First-principles data

We ran DFT (PBEsol) on Al3Si2Sr3Zn [P-62m] and found that its phonon-limited resistivity at 300 K is 69.3 μΩ cm.
When ordered TiAgCuIn0.5Al0.5 [P-4m2] is calculated with DFT (PBEsol), the phonon-limited resistivity at 300 K is 25.3 μΩ cm.
We ran r2SCAN meta-GGA on ordered TaGe0.5Si1.5 [Cm] and found that its phonon-limited resistivity at 300 K is 10.4 μΩ cm. In experiments on TaGe0.5Si1.5 (alloy, P6222), the resistivity is 73 μΩ cm (298 K).
We ran DFT (PBEsol) on ScRhCu2 [I4/mmm] and found that its phonon-limited resistivity at 300 K is 10.9 μΩ cm.
We ran r2SCAN meta-GGA on B2Pt6Sr [P6/mmm] and found that its phonon-limited resistivity at 300 K is 8.4 μΩ cm.
We ran r2SCAN meta-GGA on Y3AgAl5 [P-62m] and found that its phonon-limited resistivity at 300 K is 36.7 μΩ cm.
We ran r2SCAN meta-GGA on NbNi2Si2 [P4/mbm] and found that its phonon-limited resistivity at 300 K is 34.8 μΩ cm.
We ran r2SCAN meta-GGA on Mg2NiAl3 [P63/mmc] and found that its phonon-limited resistivity at 300 K is 10.8 μΩ cm.
When BRu [I41md] is calculated with r2SCAN meta-GGA, the phonon-limited resistivity at 300 K is 28.9 μΩ cm.
We ran r2SCAN meta-GGA on Ni2P2Zr [I4/mmm] and found that its phonon-limited resistivity at 300 K is 42.0 μΩ cm.
When Ti5Ge [Cmmm] is calculated with r2SCAN meta-GGA, the phonon-limited resistivity at 300 K is 71.3 μΩ cm.
When ordered Mg0.75Cd0.125Zn0.125 [I4/mmm] is calculated with DFT (PBEsol), the phonon-limited resistivity at 300 K is 5.2 μΩ cm.
We ran DFT (PBEsol) on Sr2RhZn [R3m] and found that its phonon-limited resistivity at 300 K is 18.9 μΩ cm.
We ran r2SCAN meta-GGA on delta′-NbN [P63/mmc] and found that its phonon-limited resistivity at 300 K is 17.9 μΩ cm. As measured, NbN (phase not stated) has a resistivity of 78 μΩ cm.
When Li2BaMg2Ga2 [R-3m] is calculated with DFT (PBEsol), the phonon-limited resistivity at 300 K is 47.1 μΩ cm.
We ran r2SCAN meta-GGA on MgSrZn [P4/nmm] and found that its phonon-limited resistivity at 300 K is 15.6 μΩ cm.